AlLu4Mg3 (P4/mmm), +2.4% biaxial strain in the (001) plane
functional: r²SCAN
density of states within about 0.2 eV of the Fermi level: 0.746 states/eV per atom
energy relative to the unstrained cell: 5.976 meV/atom
mean in-plane stress, positive in tension: 1.655 GPa

CsTcI6 (R-3m)
functional: r²SCAN
density of states within about 0.2 eV of the Fermi level: 1.502 states/eV per atom

GeSiTi (Fdd2)
functional: PBEsol
density of states within about 0.2 eV of the Fermi level: 0.367 states/eV per atom

CoGaNi2 (P4/mmm), -1% biaxial strain in the (001) plane
functional: HSE06
density of states within about 0.2 eV of the Fermi level: 0.333 states/eV per atom
spin polarisation near the Fermi level: -20.55 %
largest spin moment on one atom: 2.045 μB
energy relative to the unstrained cell: 1.226 meV/atom
mean in-plane stress, positive in tension: -1.750 GPa

Au2Nb (P6/mmm), -4.5% biaxial strain in the (11-20) plane
functional: WC
density of states within about 0.2 eV of the Fermi level: 0.313 states/eV per atom

GeSb (R3m)
functional: r²SCAN+rVV10
density of states within about 0.2 eV of the Fermi level: 0.069 states/eV per atom
shear modulus (Hill average): 20.19 GPa
Young's modulus (Hill average): 49.53 GPa
elastic constant C11: 98.46 GPa
elastic constant C12: 28.47 GPa
elastic constant C13: 14.21 GPa

BaMgCu (P4/nmm), +2% biaxial strain in the (001) plane
functional: MS2
density of states within about 0.2 eV of the Fermi level: 0.795 states/eV per atom

Al2Mn5 (R-3m)
functional: r²SCAN
density of states within about 0.2 eV of the Fermi level: 0.829 states/eV per atom
spin polarisation near the Fermi level: 60.43 %
largest spin moment on one atom: 2.777 μB

GaMg4Zn (P4/mmm), -1.5% uniaxial strain along [100]
functional: optB88-vdW
density of states within about 0.2 eV of the Fermi level: 0.386 states/eV per atom

AgCo3NbNi (R3m), at 6 GPa
functional: OFR2
density of states within about 0.2 eV of the Fermi level: 0.895 states/eV per atom
spin polarisation near the Fermi level: -39.32 %
largest spin moment on one atom: 1.123 μB

AgPt8 (I4/mmm)
functional: PBEsol
density of states within about 0.2 eV of the Fermi level: 1.482 states/eV per atom

BaIn4Sb2 (C2/m), +2.25% shear strain between [001] and [010]
functional: HSE06
density of states within about 0.2 eV of the Fermi level: 0.234 states/eV per atom

MgPd2Zr (Fm-3m)
functional: TM
density of states within about 0.2 eV of the Fermi level: 0.663 states/eV per atom
mean Fermi velocity: 4.985 10⁵ m/s

InNbRuSc (P4mm), +0.8% uniaxial strain along [100]
functional: LAK
density of states within about 0.2 eV of the Fermi level: 0.722 states/eV per atom
mean Fermi velocity: 2.611 10⁵ m/s

CaCrF6 (R-3m)
functional: r²SCAN
density of states within about 0.2 eV of the Fermi level: 0.549 states/eV per atom
spin polarisation near the Fermi level: 100 %
largest spin moment on one atom: 2.038 μB

eta-AuSn4 (Ccce), +3.6% uniaxial strain along [100], other dimensions held
functional: r²SCAN
density of states within about 0.2 eV of the Fermi level: 0.446 states/eV per atom
uniaxial stress, positive in tension: 2.762 GPa

CrRb3Te4 (I-43m), -1.5% biaxial strain in the (001) plane, other dimensions held
functional: WC
density of states within about 0.2 eV of the Fermi level: 0.559 states/eV per atom
spin polarisation near the Fermi level: 98.44 %
largest spin moment on one atom: 1.881 μB

CoCuW (I4mm)
functional: vdW-DF-cx
density of states within about 0.2 eV of the Fermi level: 0.706 states/eV per atom
mean Fermi velocity: 1.822 10⁵ m/s

O6Pd2Sr (P-31m)
functional: TM
density of states within about 0.2 eV of the Fermi level: 1.101 states/eV per atom

MoN5Zr4 (R-3m)
functional: LAK
density of states within about 0.2 eV of the Fermi level: 0.455 states/eV per atom

CoIn3Ni2 (P4/mmm)
functional: LAK
density of states within about 0.2 eV of the Fermi level: 0.387 states/eV per atom
spin polarisation near the Fermi level: -19.93 %
largest spin moment on one atom: 1.467 μB

GeWZr (P4/nmm)
functional: MS2
density of states within about 0.2 eV of the Fermi level: 0.653 states/eV per atom

MgNbO6Sr2 (C2/m)
functional: v2-sregTM
density of states within about 0.2 eV of the Fermi level: 0.620 states/eV per atom

Au2Mo (Cmcm)
functional: LDA
density of states within about 0.2 eV of the Fermi level: 0.876 states/eV per atom

Al4Ca2Ge3Li (P-4m2)
functional: r²SCAN+rVV10
density of states within about 0.2 eV of the Fermi level: 0.336 states/eV per atom

Pt2SSe5Sn (P3m1), +3% biaxial strain in the (0001) plane
functional: r²SCAN+rVV10
density of states within about 0.2 eV of the Fermi level: 0.125 states/eV per atom

Cu3Mo (Fm-3m)
functional: r²SCAN
density of states within about 0.2 eV of the Fermi level: 0.713 states/eV per atom
mean Fermi velocity: 2.840 10⁵ m/s

Co3CuRu (R3m)
functional: r²SCAN
density of states within about 0.2 eV of the Fermi level: 0.818 states/eV per atom
spin polarisation near the Fermi level: -31.31 %
largest spin moment on one atom: 1.915 μB

W6NiGa (Pm-3), +3.6% biaxial strain in the (110) plane
functional: OFR2
density of states within about 0.2 eV of the Fermi level: 0.621 states/eV per atom

W (Im-3m), -2.25% uniaxial strain along [111]
functional: WC
density of states within about 0.2 eV of the Fermi level: 0.461 states/eV per atom
mean Fermi velocity: 8.088 10⁵ m/s
uniaxial stress, positive in tension: -9.985 GPa

AgNiTi4 (P4/mmm), -2% biaxial strain in the (110) plane
functional: HSEsol
density of states within about 0.2 eV of the Fermi level: 0.447 states/eV per atom
energy relative to the unstrained cell: 7.668 meV/atom
mean in-plane stress, positive in tension: -4.166 GPa

VSn (I4/mmm)
functional: WC
density of states within about 0.2 eV of the Fermi level: 0.821 states/eV per atom
mean Fermi velocity: 2.951 10⁵ m/s